Calculations on ordered GaP0.6As0.4 (space group C2, #5) ((010) in-plane biaxial strain of -3%) with GFN1-xTB (tight binding) yield an energy relative to the unstrained structure of 13.74 meV/atom and a mean biaxial stress (tension positive) of -3.313 GPa.
Calculations on antiferroelectric PbZrO3 with rev-vdW-DF2 yield an effective mass of electrons of 0.36 m_e.